DFT results

HISS gives V_O with SH added, near the amorphous SiO2/amorphous InGaZnO4 interface (1.3 Å into the amorphous InGaZnO4 from interface 1) (remark: one site in one model; the passivant doesn't stay bonded at the defect; includes a wider rearrangement of the stack; not checked against measurements) a binding energy of SH at the defect relative to a free SH radical (positive if bound), same charge +1 before and after of 3.99 eV and a SH binding energy in the n-type limit (ε_F at the CBM of amorphous InGaZnO4, isolated-radical reference, positive means bound) of 3.11 eV.